{"formula": "NaInGa2Br8", "sg": "P-3", "xc": "r2SCAN+rVV10", "nearest neighbours (Ga–Br) [Å]": 2.33, "nearest neighbours (Na–Br) [Å]": 2.90, "nearest neighbours (In–Br) [Å]": 3.80}
{"formula": "La6C2NCl3", "sg": "C2/m", "xc": "r2SCAN", "nearest neighbours (La–N) [Å]": 2.59, "nearest neighbours (La–C) [Å]": 2.62, "nearest neighbours (La–Cl) [Å]": 3.14}
{"formula": "MnPt4", "sg": "C2/m", "xc": "r2SCAN", "nearest neighbours (Mn–Pt) [Å]": 2.73, "nearest neighbours (Pt–Pt) [Å]": 2.73}
{"formula": "ZnGaAlSe4", "sg": "I-4", "xc": "r2SCAN", "nearest neighbours (Al–Se) [Å]": 2.41, "nearest neighbours (Ga–Se) [Å]": 2.43, "nearest neighbours (Zn–Se) [Å]": 2.46}
{"formula": "Na3NdHo2Se6", "sg": "C2/m", "xc": "r2SCAN+rVV10", "nearest neighbours (Ho–Se) [Å]": 2.85, "nearest neighbours (Nd–Se) [Å]": 2.94, "nearest neighbours (Na–Se) [Å]": 2.95}
{"formula": "YZrIn6", "sg": "P4/mmm", "xc": "r2SCAN", "nearest neighbours (In–In) [Å]": 3.17, "nearest neighbours (Zr–In) [Å]": 3.17, "nearest neighbours (Y–In) [Å]": 3.22}
{"formula": "CsMoO(P2O7)", "sg": "P2_1/c", "xc": "r2SCAN+U", "nearest neighbours (P–O) [Å]": 1.48, "nearest neighbours (Mo–O) [Å]": 1.67, "nearest neighbours (Cs–O) [Å]": 3.13}
{"formula": "Rb2BiCu3F12", "sg": "C2/m", "xc": "r2SCAN+U", "nearest neighbours (Cu–F) [Å]": 1.89, "nearest neighbours (Bi–F) [Å]": 2.34, "nearest neighbours (Rb–F) [Å]": 2.75}